First-principles data

| Formula | System | Theory | Effective coordination number of Ba | Mean bond length of Ba [Å] | Effective coordination number of Hf | Mean bond length of Hf [Å] | Effective coordination number of Mo | Mean bond length of Mo [Å] |
|---|---|---|---|---|---|---|---|---|
| polar orthorhombic (Pca21) HfO2 with Ba on 3.12% of the cation sites and Mo on 3.12% of the cation sites | stress-free, one quasi-random Hf30BaMoO64 cell | r²SCAN+rVV10 | 6.9 | 2.481 | 6.6 | 2.130 | 6.0 | 1.962 |